{"formula": "fluorine-covered α-cristobalite SiO2(101) at 4.9 F atoms/nm²", "case": "etch step (*O)2SiF2 + CH3F(g) → (*O)SiF3 + *OCH3 (CH3F breaking the Si-O back bond; once the site has reacted with 1 HF), 1.63 nm² slab model", "xc": "r2SCAN+rVV10", "remark": "this method missed its lab check on barriers", "activation barrier (from the adsorbed state) [eV]": 2.58, "transition-state energy (relative to the separated reactants) [eV]": 2.28, "reverse barrier [eV]": 2.67, "overall barrier (largest rise from any state to a later one) [eV]": 2.58}
{"formula": "one F atom replacing one O atom in amorphous In-Ga oxide (In:Ga atomic ratio 1:5)", "case": "charge -1, as a fluoride ion, with two electrons trapped near it, with F bonded to Ga at 2.04 Å, Ga at 2.23 Å, Ga at 2.35 Å", "xc": "r2SCAN meta-GGA", "remark": "a learned potential made the glass; in a larger cell the conduction band may take its electrons", "highest harmonic wavenumber of the defect's atoms, with the host held [cm-1]": 279, "Bader charge of that F [e]": -0.81}
{"formula": "H2* + F* → HF* + H* step on the Al-terminated (100) facet of RuAl", "xc": "rev-vdW-DF2", "remark": "this method missed its lab check; the top lies below the separated reactants or products", "activation barrier from the separately adsorbed reactants [eV]": 1.42}
{"formula": "TaSi2", "sg": "P6222", "case": "Ag on Si's site, rich limits set by the pure elements or spontaneous vacancies, ignoring other compounds", "xc": "PBEsol on r2SCAN geometries", "remark": "not checked against measurements", "solution energy (Ta-rich, Ag from bulk Ag) [eV]": 1.10, "solution energy (Si-rich, Ag from bulk Ag) [eV]": 1.97}